Simulation summary

Task: estimate the r²SCAN+rVV10 result for the ligand transfer F* + HI → I* + HF, which hands I to a top Zr atom (originally bonded to 6 F) on β-ZrF<sub>4</sub> (100) facet (1.54 nm² surface cell).
Answer: I-Zr separation at the saddle point (bond formed in the reaction) 3.05 Å, H-F separation at the saddle point (bond formed in the reaction) 1.32 Å, hydrogen-iodine distance in the transition-state geometry, for the bond that breaks 1.78 Å, fluorine-zirconium distance in the transition-state geometry, for the bond that breaks 2.06 Å and lower bound on the magnitude of the transition-state imaginary frequency 493 cm-1